Computed values

r2SCAN predicts that La2PtAuGe4 (P-1) has a mean nearest-neighbour (NN) distance of gold for a coordination number of 5 of 2.601 Å.
PBEsol predicts that La2CuAuIn6 (Amm2) has a mean nearest-neighbour (NN) distance of gold for a coordination number of 5 of 2.700 Å.